HSE06-D3//r2SCAN+rVV10 predicts that Ta(NMe2)5 adsorbed on bare Si(100), with buckled dimers (p(2×2)) (not dissociated, surface concentration 0.85E14 cm-2) (remark: the same calculation in r2SCAN+rVV10 missed its lab check; partly dissociated, with a bond stretched by over 18%; at best metastable, as a reacted form is lower in r2SCAN+rVV10) has an E_ad (negative values indicate attraction to the surface) of -2.46 eV.